First-principles data

optB88-vdW run on 2H-molybdenum ditelluride (space group P6₃/mmc), neutral tellurium self-interstitial (Teᵢ), 24-site supercell, μ_Te at the Te-rich limit (remark: doubtful: it includes the strain energy of another functional's geometry) finished: defect formation enthalpy ΔHf = 2.91 eV
r²SCAN run on hcp ruthenium (space group P6₃/mmc), (0001)-oriented surface, slab thickness = 4.2 Å finished: D(E) averaged from about 0.2 eV below to about 0.2 eV above EF = 1.258 states/eV per atom